- MgY3Cu8 [Cm], Pd-for-Cu substitution (site 3 of 4), 1 in 24: r²SCAN density of states within about 0.4 eV of the Fermi energy 0.555 states/eV per atom